With GGA-PBEsol, we obtain for γ-MoC (space group P-6m2) a ΔE<sub>f</sub> of -0.23 eV/atom. Experimentally, it has a formation enthalpy of -8.4 kJ/mol (simple hexagonal, 298 K).
With HSE06@PBE, we obtain for S2 Se1 (space group C2, no. 5) (at 4 GPa) a computed minimum direct energy gap of 1.673 eV.
Calculations on ferroelectric LiTaO<sub>3</sub> ((0001)-plane biaxial strain: +2.25%, cell clamped out of plane) with PET-MAD-S 1.6+D3(BJ) (machine-learned potential) yield a lowest optical phonon frequency at Γ (imaginary shown as negative) of 136.3 cm^-1.
Calculations on S1 Se1 W1 (space group P3m1, no. 156) with GFN1-xTB (tight binding) yield an atomic volume of 17.9 Å³/atom.
Calculations on As1 Nb1 (space group I4<sub>1</sub>md, no. 109) ((001)-plane biaxial strain: +2.4%, cell clamped out of plane) with GGA-PBE yield a lowest optical phonon frequency at Γ (imaginary shown as negative) of 136.6 cm^-1.
With r²SCAN, we obtain for Au2 F7 Fe1 Ni1 (space group Imma, no. 74) a computed band gap on the k-point mesh, which may exceed the true gap (0 if below 0.1 eV) of 0.46 eV.
Calculations on Al1 Ru2 Ti1 (space group P4/mmm, no. 123) with GGA-PBE yield a lowest optical phonon frequency at Γ (imaginary shown as negative) of 150.8 cm^-1.
Calculations on Ca2 Ga1 N4 Ta1 (space group P4mm, no. 99) with GGA-PBEsol yield an atomic volume of 14.0 Å³/atom.